First-principles data

According to PET-OMat-S (machine-learned potential), GaAl in R-3m has a V/N of 17.5 Å³/atom.